## P21/c-phase ZrO₂ with 3.12% of the cation sites taken by Al and 1.56% of the anion sites taken by F, stress-free, one quasi-random Zr31AlO63F cell
r2SCAN+rVV10 results
effective number of nearest neighbors of F: 3.0
mean bond length of fluorine atoms: 2.247 Å

## antipolar o-HfO₂ (Pbca) doped with 6.25 cat.% Sc and with F on 3.12% of the anion sites, stress-free, one quasi-random Hf30Sc2O62F2 cell
r2SCAN+rVV10 results
effective number of nearest neighbors of F: 2.9
mean bond length of fluorine atoms: 2.204 Å